Within HSE06, (NO₂)(SO₃F) (R3m, no. 160) is found to have a calculated bandgap of 2.98 eV. Within HSE06, SrIr₂P₂ (P3₂21, no. 154) is found to have a calculated bandgap of 0.62 eV.